DFT results

transition-state theory on rev-vdW-DF2//r2SCAN+rVV10 (no better than guessing on published processes) run on bare TiN(100) vs. amorphous SiO₂ (4.1 OH nm⁻²), initial uptake of bis(N,N'-diisopropylacetamidinato)cobalt with no inhibitor, precursor at 10 Pa (remark: this method missed its lab check on sticking probabilities; first steps on ideal surfaces, not a film's selectivity; one patch of a glass that a learned potential made; the limits are for a further step that takes 1 s or no time; the slab has a lower form; this approach missed its lab check on selectivity; uptake on SiO2 is rough; uptake on TiN(100) may be too high) finished: lower limit of log10 of the uptake rate on TiN(100) over that on SiO2 (350 °C) = -4.6, upper limit of log10 of the uptake rate on TiN(100) over that on SiO2 (350 °C) = 6.4